Q: What does TPSS give for Nb₆PdRh (Pm3̄, No. 200)?
A: The density of states within about 0.4 eV of the Fermi level is 1.000 states/eV per atom.

Q: What does HSE12 give for Sr₃Ca₃CoCu₂Al₃ (Cm, No. 8)?
A: The density of states within about 0.4 eV of the Fermi level is 0.633 states/eV per atom and the energy of mixing from SrCaCuAl and SrCaCoAl in the R3m structure is 1.012 meV/atom.

Task: estimate the optB86b-vdW result for Ru2NiAl3 (P4/mmm).
Answer: density of states within about 0.4 eV of the Fermi level 0.581 states/eV per atom

Task: estimate the HSE06 hybrid DFT result for Ti₁₀CdIn (C2/m, No. 12).
Answer: density of states within about 0.4 eV of the Fermi level 0.814 states/eV per atom, shear modulus (Hill average) 58.68 GPa, Young's modulus (Hill average) 150.3 GPa, highest zone-centre vibration of the computed cell 282.9 cm⁻¹, energy of mixing from Ti5In and Ti5Cd in the Cmmm structure -5.046 meV/atom and Poisson's ratio (Hill average) 0.281